First-principles data

crystal, system, method, remark, result
freestanding (100)-oriented antipolar Pbca HfO₂ thin film with a thickness of 6 cation layers, "indexed on a 10.0 × 5.2 × 5.0 Å cell, with 1 H2O taken up on each face per 26 Å² cell", r2SCAN+rVV10, not checked against measurements; sensitive to the arrangement of H; the k-mesh can miss a band edge, ionisation energy (mean of both faces) 6.81 eV; electron affinity (mean of both faces) 2.06 eV; theoretical band gap (counting any surface states) 4.8 eV
a free-standing (100) film of 8 cation layers cut from cubic (Fm-3m) ZrO2, "bare, held to its symmetry", HSE06 on r2SCAN+rVV10 geometries, not checked against measurements; keeps its phase only while its symmetry is held; the k-mesh can miss a band edge, ionisation energy (mean of both faces) 7.68 eV; electron affinity (mean of both faces) 3.90 eV; theoretical band gap (counting any surface states) 3.8 eV
free-standing (100) slab of polar orthorhombic (Pca21) Hf₀.₅Zr₀.₅O₂ with 6 cation layers, "polar axis c, Hf and Zr in alternate planes, at -3% biaxial strain, bare", r2SCAN+rVV10, the same calculation in HSE06 missed its lab check; the k-mesh can miss a band edge, "ionisation energy (from the bulk band edge, polarization's positive face) 7.97 eV; ionisation energy (from the bulk band edge, polarization's negative face) 8.15 eV"